Task: estimate the DFT-HSE06 result for a Ga dangling bond (backed by three N) with the Ga replaced by Mg, near the interface of Si3N4 on the polar faces of Al0.25Ga0.75N (in Al0.25Ga0.75N, 0.6 Å from the metal-polar Al0.25Ga0.75N(0001)/Si3N4 interface (no. 1)) (remark: one site in one model; shallow levels aren't counted; the defect moves or rebonds away from this site).
Answer: stable charge state at the VBM of Al0.25Ga0.75N 0.00 e and stable charge state for the Fermi level at the Al0.25Ga0.75N conduction band minimum -2 e